DFT results

| formula | system | functional | remark | result |
|---|---|---|---|---|
| a free-standing (110) film of 6 cation layers cut from tetragonal (P42/nmc) Hf0.5Zr0.5O2 | indexed on a 3.6 × 3.6 × 5.2 Å cell, Hf and Zr in alternate planes, with 2 HCl taken up on each face per 26 Å² cell | r2SCAN on r2SCAN+rVV10 geometries | not checked against measurements; it may have no barrier to the lower form; sensitive to the arrangement of H; only metastable | magnitude of the difference between its faces' vacuum levels 0.01 eV |
| M-phase (P21/c) HfO₂ (100) film with 6 layers of metal ions and vacuum on both sides | double-sided H₂O adsorption, 3 per side per 27 Å² cell | r2SCAN+rVV10 | not checked against measurements; some molecules are loosely bound and turn easily; sensitive to the arrangement of H | magnitude of the difference between its faces' vacuum levels 1.23 eV; change in ionisation energy from the bare film (from the bulk band edge, mean of both faces) -0.82 eV |
| a free-standing (010) film of 6 cation layers cut from monoclinic (P21/c) ZrO2 | with 2 H2O taken up on each face per 27 Å² cell | r2SCAN+rVV10 | not checked against measurements; sensitive to the arrangement of H | magnitude of the difference between its faces' vacuum levels 0.55 eV; change in ionisation energy from the bare film (from the bulk band edge, mean of both faces) -2.29 eV |